{"formula": "Li2MgGeO4", "sg": "P2/c", "xc": "r²SCAN", "volume [Å³ per atom]": 8.7}